[LAK on r2SCAN geometries] amorphous InGaZnO4, In atom (bonded to 6 O; 3.49 Å from the defect) at an O vacancy holding one H (charge +1; as H on metal; the missing O was bonded to 1 In, 1 Ga and 2 Zn; nearest metals Ga at 1.9 Å, In at 2.3 Å, Zn at 2.6 Å, Zn at 3.1 Å and In at 3.6 Å) (remark: such values missed their lab check, which had only other elements; a learned potential made the glass; includes a lasting rearrangement of the glass): ¹¹⁵In C_Q = -174 MHz